Simulation summary

HfO₂ on SiO₂/Si(001), O atom (bonded to 1 Si at 1.62 Å and 1 Sb at 2.01 Å with an angle of 148°; bonded to the added Sb; 0.1 Å into the amorphous SiO2 from the Si/SiO2 interface at the channel's upper face) at a Si dangling bond (backed by two Si and one O) with Sb in place of the Si (charge 0; 0.3 Å into the Si from the Si/SiO2 interface at the channel's upper face) in a stack; HSE06 ΔSCF (remark: atoms' shifts narrowly missed their lab check; one small model of the interface); core-level O 1s binding-energy shift (relative to the same atom without the defect) -0.91 eV
amorphous InGaZnO₄ capped with amorphous HfO₂, O atom (bonded to 3 Hf at 2.09 to 2.22 Å and 1 Zn at 2.17 Å; 1.5 Å into the amorphous HfO2 from the interface) in a stack; r2SCAN ΔSCF on HSE06 geometries (remark: atoms' shifts narrowly missed their lab check; one small model of the interface); core-level O 1s binding-energy shift (relative to the mean line inside the amorphous HfO2) 0.41 eV
HfO₂ (amorphous) on WS₂ (monolayer), O atom (bonded to 2 Hf at 1.91 to 1.97 Å with an angle of 122°; 2.3 Å from the defect's centre; 1.2 Å into the amorphous HfO2 from the interface) at an O vacancy (charge +2; 3.2 Å into the amorphous HfO2 from the interface) in a stack; HSE06 ΔSCF on HSE06+D3(BJ) geometries (remark: atoms' shifts narrowly missed their lab check; one small model of the interface); core-level O 1s binding-energy shift (relative to the same atom without the defect) 1.03 eV
amorphous In-Ga oxide (In:Ga = 3:1), O atom (neighbours In at 2.09 Å (which has 5 O), In at 2.14 Å (6 O), In at 2.20 Å (6 O), In at 2.31 Å (6 O)), defect-free, quenched sample 8; r2SCAN ΔSCF (remark: not checked against measurements; a learned potential made the glass); core-level O 1s binding-energy shift (relative to its element's mean in the defect-free film) 0.07 eV
bare h-La₂O₃(0001), surface O atom (bonded to 4 La; 0.8 Å below the adsorbate-free surface's top heavy atom) beside reacted HCOOH (split into CHO2 (on La) and H (on O)), coverage 0.83 × 10¹⁴ cm⁻²; HSE06 ΔSCF on r2SCAN+rVV10 geometries (remark: its lab check passed, but had no case like this; the substrate's O line converged slowly; other products may be lower; a little less sure, as it converged slowly); core-level O 1s binding-energy shift (relative to the substrate's own line) -0.10 eV
amorphous In₃GaZn₂O₈ capped with amorphous HfO₂, O atom (bonded to 2 Hf at 1.94 to 1.97 Å with an angle of 118°; 2.9 Å from the defect's centre; 6.2 Å into the amorphous HfO2 from the interface) at an O vacancy (charge 0; 5.5 Å into the amorphous HfO2 from the interface) in a stack; r2SCAN ΔSCF on HSE06 geometries (remark: atoms' shifts narrowly missed their lab check; one small model of the interface); core-level O 1s binding-energy shift (relative to the same atom without the defect) 0.03 eV
amorphous Al₂O₃ capped with amorphous ZrO₂, O atom (bonded to 3 Zr at 2.08 to 2.18 Å; 2.6 Å from the defect's centre; 4.5 Å into the amorphous ZrO2 from the other interface) at an O vacancy (charge 0; 5.5 Å into the amorphous ZrO2 from the interface) in a stack; HSE06 ΔSCF (remark: atoms' shifts narrowly missed their lab check; one small model of the interface); core-level O 1s binding-energy shift (relative to the same atom without the defect) -0.02 eV
amorphous HfO₂ capped with amorphous La₂O₃, O atom (bonded to 4 La at 2.25 to 3.15 Å; 6.3 Å from the defect's centre; 4.9 Å into the amorphous La2O3 from the other interface) at an O vacancy (charge +2; 3.5 Å into the amorphous La2O3 from the interface) in a stack; PBEsol ΔSCF on HSE06 geometries (remark: atoms' shifts narrowly missed their lab check; one small model of the interface; includes a wider rearrangement of the stack); core-level O 1s binding-energy shift (relative to the same atom without the defect) 0.15 eV; initial-state part of the O 1s shift (relative to the same atom without the defect) 0.15 eV; final-state (screening) part of the O 1s shift (relative to the same atom without the defect) 0.00 eV
Si4O5N2 on Si(001), O atom (bonded to 2 Si at 1.62 to 1.63 Å with an angle of 122°; 5.1 Å from the defect's centre; 4.5 Å into the amorphous Si4O5N2 from the other interface) at an O vacancy with added 2 F (charge 0; 1.5 Å into the amorphous Si4O5N2 from the interface) in a stack; HSE06 ΔSCF (remark: atoms' shifts narrowly missed their lab check; one small model of the interface); core-level O 1s binding-energy shift (relative to the same atom without the defect) -0.21 eV
amorphous Al2O3 on β-Ga2O3(-201), O atom (bonded to 1 H at 1.00 Å and 2 Al at 1.76 to 1.80 Å; bonded to the added H; 1.2 Å into the amorphous Al2O3 from the interface) at an O vacancy with added H (charge +3; 1.6 Å into the amorphous Al2O3 from the interface) in a stack; HSE06 ΔSCF (remark: atoms' shifts narrowly missed their lab check; one small model of the interface; the glass has partly ordered; includes a wider rearrangement of the stack; atoms move off their sites; the passivant doesn't stay bonded at the defect); core-level O 1s binding-energy shift (relative to the same atom without the defect) 2.61 eV
amorphous SiO2 on amorphous InGaZnO4 (model 2), O atom (bonded to 2 Si at 1.60 to 1.62 Å with an angle of 131°; 2.3 Å from the defect's centre; 3.8 Å into the amorphous SiO2 from the interface) at an O vacancy with added 2 F (charge 0; 5.3 Å into the amorphous SiO2 from the interface) in a stack; PBEsol ΔSCF on HSE06 geometries (remark: atoms' shifts narrowly missed their lab check; one small model of the interface); core-level O 1s binding-energy shift (relative to the same atom without the defect) 0.29 eV; initial-state part of the O 1s shift (relative to the same atom without the defect) 0.35 eV; final-state (screening) part of the O 1s shift (relative to the same atom without the defect) -0.06 eV
ZrO₂ on SiO₂/Si(001), O atom (bonded to 2 Si at 1.62 to 1.69 Å with an angle of 140°; 3.4 Å from the defect's centre; 1.0 Å into the amorphous SiO2 from the Si/SiO2 interface at the channel's upper face) at a Si dangling bond (backed by three Si) (charge -1; 0.2 Å into the Si from the Si/SiO2 interface at the channel's upper face) in a stack; PBEsol ΔSCF on HSE06 geometries (remark: atoms' shifts narrowly missed their lab check; one small model of the interface); core-level O 1s binding-energy shift (relative to the mean line inside the amorphous SiO2 on the channel's upper face without the defect) -1.07 eV; initial-state part of the O 1s shift (relative to the mean line inside the amorphous SiO2 on the channel's upper face without the defect) -0.35 eV; final-state (screening) part of the O 1s shift (relative to the mean line inside the amorphous SiO2 on the channel's upper face without the defect) -0.72 eV
amorphous In-Ga-Zn oxide (In:Ga:Zn = 3:2:1), O atom (of a hydroxyl; neighbours Ga at 1.86 Å (which has 4 O), In at 2.21 Å (6 O); H at 1.027 Å; 1.03 Å from the defect) at interstitial H (charge -1; as a hydroxyl; nearest metals Ga at 2.3 Å, Zn at 2.6 Å, In at 2.7 Å, Ga at 2.7 Å and Ga at 3.0 Å); HSE06 ΔSCF on r2SCAN geometries (remark: a learned potential made the glass; it may ionize in a larger cell; metals trap two of the electrons, and in HSE06 such forms are almost never as stable as charge +1; without the cell's charged background, about 0.2 eV higher per unit of positive charge); core-level O 1s binding-energy shift (relative to its element's mean in the defect-free film) 1.09 eV
hydroxylated anatase TiO₂(001) surface (4.7 terminal OH/nm²), O atom (in C6H15O3Ti; bonded to C and Ti) of the adsorbed product of the step O-Ti(OiPr)3* + H2O → O-Ti(OH)(OiPr)2* + iPrOH (earlier: Ti(OiPr)4 binds at O-H and loses OiPr as iPrOH), coverage 0.78 × 10¹⁴ cm⁻²; HSE06 ΔSCF on r2SCAN+rVV10 geometries (remark: not checked against measurements; the real surface's full reconstruction is left out; the product may have lower forms); core-level O 1s binding-energy shift (relative to O bonded to C and Ti in gaseous Ti(OiPr)4) 0.29 eV
amorphous In-Ga-Zn oxide (In:Ga:Zn = 1:4:1), O atom (of a hydroxyl; neighbours Ga at 1.91 Å (which has 4 O), Ga at 1.93 Å (5 O); H at 0.983 Å; 0.98 Å from the defect) at interstitial H (charge +1; as a hydroxyl; nearest metals Ga at 2.4 Å, Ga at 2.4 Å, Ga at 2.8 Å, Zn at 2.9 Å and Ga at 3.0 Å); r2SCAN ΔSCF (remark: a learned potential made the glass; without the cell's charged background, about 0.2 eV higher per unit of positive charge); core-level O 1s binding-energy shift (relative to its element's mean in the defect-free film) 1.81 eV
amorphous HfO2 on amorphous InGaZn4O7, O atom (bonded to 1 Ga at 1.85 Å, 2 Zn at 1.91 to 2.08 Å and 1 In at 2.40 Å; 2.4 Å from the defect's centre; 3.5 Å into the amorphous InGaZn4O7 from the interface) at an O vacancy (charge +2; 2.7 Å into the amorphous InGaZn4O7 from the interface) in a stack; PBEsol ΔSCF on HSE06 geometries (remark: atoms' shifts narrowly missed their lab check; one small model of the interface; includes a wider rearrangement of the stack); core-level O 1s binding-energy shift (relative to the mean line inside the amorphous InGaZn4O7 without the defect) 0.64 eV; initial-state part of the O 1s shift (relative to the mean line inside the amorphous InGaZn4O7 without the defect) 0.52 eV; final-state (screening) part of the O 1s shift (relative to the mean line inside the amorphous InGaZn4O7 without the defect) 0.12 eV
rhombohedral lanthanum aluminate (space group R-3c), hafnium–magnesium defect pair (Hf_{Al}–Mg_{Al}), charge 0, atom: O with 1 Mg at 1.95 Å, 1 Hf at 1.98 Å and 4 La at 2.40 to 3.11 Å, 1.9 Å from the defect; PBEsol ΔSCF on r2SCAN geometries (remark: such values missed their lab check); core-level O 1s binding-energy shift (relative to the perfect crystal) -0.11 eV
amorphous In-Ga-Zn oxide (In:Ga:Zn = 5:1:6), O atom (neighbours Zn at 1.96 Å (which has 5 O), Zn at 1.98 Å (3 O), Zn at 1.99 Å (5 O), Zn at 2.30 Å (5 O), Zn at 2.44 Å (5 O); 3.79 Å from the defect) at an O vacancy holding one H (charge -1; as H on metal; the missing O was bonded to 2 In and 2 Zn; nearest metals Zn at 2.0 Å, In at 2.0 Å, Zn at 2.2 Å, In at 2.4 Å and Zn at 3.1 Å); HSE06 ΔSCF on r2SCAN geometries (remark: not checked against measurements; a learned potential made the glass; it may ionize in a larger cell; metals trap two of the electrons, and in HSE06 such forms are almost never as stable as charge +1; without the cell's charged background, about 0.2 eV higher per unit of positive charge); core-level O 1s binding-energy shift (relative to its element's mean in the defect-free film) -1.14 eV
amorphous InGaZn₄O₇ capped with amorphous Al₂O₃, O atom (bonded to 3 Al at 1.80 to 1.83 Å; 4.6 Å from the defect's centre; 0.2 Å into the amorphous Al2O3 from the interface) at an O vacancy (charge 0; 2.2 Å into the amorphous InGaZn4O7 from the interface) in a stack; PBEsol ΔSCF on HSE06 geometries (remark: atoms' shifts narrowly missed their lab check; one small model of the interface); core-level O 1s binding-energy shift (relative to the mean line inside the amorphous Al2O3 without the defect) 0.97 eV; initial-state part of the O 1s shift (relative to the mean line inside the amorphous Al2O3 without the defect) 1.03 eV; final-state (screening) part of the O 1s shift (relative to the mean line inside the amorphous Al2O3 without the defect) -0.06 eV
bare Mo(110), O atom (bonded to 3 Mo of the surface; one of 2 alike) of reacted SO2 (split into 2 × O (on Mo) and S (on Mo)), coverage 0.89 per nm²; r2SCAN ΔSCF on r2SCAN+rVV10 geometries (remark: not checked against measurements; other products may be lower); core-level O 1s binding-energy shift (relative to O bonded to S in gaseous SO2, after adding the adsorbate-free surface's work function) -5.06 eV; initial-state part of the O 1s shift (relative to O bonded to S in gaseous SO2, after adding the adsorbate-free surface's work function) -0.61 eV; final-state (screening) part of the O 1s shift (relative to O bonded to S in gaseous SO2, after adding the adsorbate-free surface's work function) -4.45 eV
amorphous In-Ga oxide (In:Ga = 1:5), O atom (of a hydroxyl; neighbours Ga at 1.87 Å (which has 5 O), Ga at 2.14 Å (5 O); H at 0.971 Å; 0.97 Å from the defect) at interstitial H (charge -1; as a hydroxyl; nearest metals Ga at 2.3 Å, Ga at 2.8 Å, Ga at 2.8 Å, Ga at 2.8 Å and Ga at 3.2 Å); r2SCAN ΔSCF (remark: a learned potential made the glass; the structure isn't a minimum in HSE06; metals trap two of the electrons, and in HSE06 such forms are almost never as stable as charge +1; without the cell's charged background, about 0.2 eV higher per unit of positive charge); core-level O 1s binding-energy shift (relative to its element's mean in the defect-free film) 1.04 eV
diamond(111), with one H on each top C atom, O atom (in OH; bonded to H, and to C of the surface) of reacted atomic O (turned into OH (with H from the slab, on C)), coverage 1.14 per nm²; HSE06 ΔSCF on r2SCAN+rVV10 geometries (remark: not checked against measurements; other products may be lower); core-level O 1s binding-energy shift (relative to O bonded to 2 H in gaseous H2O) -3.50 eV
gaseous hexacarbonylchromium (Cr(CO)6), O atom (bonded to C; one of 6 alike), isolated molecule; all-electron r2SCAN ΔSCF on r2SCAN+rVV10 geometries; core-level O 1s binding-energy shift (relative to O bonded to 2 H in gaseous H2O) -0.02 eV
amorphous SiO₂ capped with amorphous Hf₀.₅Zr₀.₅O₂, O atom (bonded to 3 Zr at 2.02 to 2.12 Å; 2.8 Å from the defect's centre; 5.6 Å into the amorphous Hf0.5Zr0.5O2 from the interface) at interstitial H (charge -1; 3.0 Å into the amorphous Hf0.5Zr0.5O2 from the interface) in a stack; PBEsol ΔSCF on HSE06 geometries (remark: atoms' shifts narrowly missed their lab check; one small model of the interface); core-level O 1s binding-energy shift (relative to the mean line inside the amorphous Hf0.5Zr0.5O2 without the defect) -0.52 eV; initial-state part of the O 1s shift (relative to the mean line inside the amorphous Hf0.5Zr0.5O2 without the defect) -0.45 eV; final-state (screening) part of the O 1s shift (relative to the mean line inside the amorphous Hf0.5Zr0.5O2 without the defect) -0.07 eV